Computed values

- NaFeSe2O8 (C2/m): r²SCAN+U single-axis rms displacement u_rms (Na, 0 K) 0.075 Å, single-axis rms displacement u_rms (Fe, 0 K) 0.042 Å, single-axis rms displacement u_rms (Se, 0 K) 0.037 Å, single-axis rms displacement u_rms (O, 0 K) 0.064 Å
- CrNiBiO5 (P-1): r²SCAN+U and HSE06 highest polar longitudinal optical phonon frequency 906 cm-1